Within LAK on r2SCAN geometries, an O atom (bonded to 1 In, 1 Ga and 2 Zn; 3.00 Å from the defect) at interstitial H (charge +1; as a hydroxyl; nearest metals Zn at 2.3 Å, Zn at 2.3 Å, Zn at 2.6 Å, Zn at 2.6 Å and In at 2.8 Å) in InGaZnO$_4$ (amorphous) (remark: such values missed their lab check; a learned potential made the glass) is found to have a NQCC C_Q for ¹⁷O of -3.57 MHz.